DFT results

TiTlAuAg2S4 (P-42m) by DFT (PBEsol) => hole conductivity effective mass (directional harmonic mean) 0.578 mₑ, isotropic shear modulus μ (Hill approximation) 7.80 GPa, Young's modulus (Voigt–Reuss–Hill average) 22.18 GPa, max. Γ phonon freq. (computed cell) 393.9 1/cm, isotropic Poisson ratio (VRH) 0.422, polycrystalline P-wave velocity 3.100 km/s
Zn2Mg2SeTe3 (Cm) by vdW-DF3-opt2 => hole conductivity effective mass (directional harmonic mean) 0.293 mₑ
scandium gallium copper oxide (ScGa2Cu3O6) (C2/m) by r2SCAN meta-GGA (remark: doubtful) => hole conductivity effective mass (directional harmonic mean) 3.519 mₑ
Sn2Ag4S2Te3Se (P1) by HISS => hole conductivity effective mass (directional harmonic mean) 1.006 mₑ, ΔH_mix relative to Ag2SnSSe2 (Cmc21) and Ag2SnSTe2 (Cmc21) 2.409 meV per atom